[r2SCAN meta-GGA] calcium chloride (CaCl2) in Fm-3m (remark: doubtful: it includes the strain energy of another functional's geometry): formation enthalpy = -2.67 eV/atom; vs measured: CaCl2 (Pnnm): formation enthalpy = -795.4 kJ/mol, or -2.748 eV/atom (298 K)
[DFT-LDA] rock-salt silver bromide in Fm-3m: longitudinal wave speed c_L in a polycrystal = 3.279 km/s, speed of sound (shear waves, polycrystal) = 1.305 km/s, Debye temperature from elastic constants = 156.6 K; vs measured: longitudinal speed of sound = 2.9 km/s, Debye temperature = 140 K (calorimetric, Debye fit near T = 0.3 theta)
[GFN1-xTB (tight binding)] ordered Sn0.125Si0.375Ge0.5 in R3m: electronic DOS in a window of about ±0.4 eV centered on the Fermi energy = 0.086 states/eV per atom
[RPBE] Sc5InN6 in C2/m: direction-averaged hole mass m_h (harmonic mean) = 0.478 m_0
[r2SCAN meta-GGA] hexagonal lithium peroxide (11-20) surface, 7.9 Å film (remark: doubtful: it includes the strain energy of another functional's geometry): surface formation energy = 1.04 J/m²
[DFT (PBE)] Sc2AuGaTe5 in P3m1, neutral Sc antisite on the Au site (Sc_Au), 36-atom cell: electronic DOS in a window of about ±0.4 eV centered on the Fermi energy = 0.350 states/eV per atom
[HSE06 hybrid DFT] GeBi2Te4, neutral Bi antisite on the Te site (Bi_Te) (next to 3 Ge) in a sheet, under +1% of biaxial strain in its plane, 28-atom cell: highest spin moment of any atom = 0.164 μB
[DFT-LDA] B1 indium nitride (001) surface, 18.6 Å film: electronic DOS in a window of about ±0.2 eV centered on the Fermi energy = 0.068 states/eV per atom